Computed values

crystal  symmetry  case  method  lowest zone-center optical phonon frequency (negative if imaginary) [cm-1]
NaAs  P4/mmm  -  DFT (PBE)  134.7
SrCaMoO$_4$  I4mm  -  MACE-MPA-0 (machine-learned potential)  -90.69
ordered Ga$_{0.5}$Al$_{0.5}$Sb  P$\bar{4}$m2  -  DFT (PBE)  60.18
SnSi$_6$C  Cm  -  GFN1-xTB (tight binding)  44.35
CsCrBr3  C2/m  -  MACE-MPA-0 (machine-learned potential)  -36.65
HfTe2  P-3m1  -  rev-vdW-DF2  90.89
SnSi$_2$Ge$_3$  I$\bar{4}$m2  (001) biaxial strain, ε = +1.5%  PET-OMat-S (machine-learned potential)  61.71
ordered Mg$_{0.5}$Zn$_{0.5}$O  P$\bar{3}$m1  ε_[11$\bar{2}$0] = -1.2%, uniaxial  DFT (r2SCAN)  82.36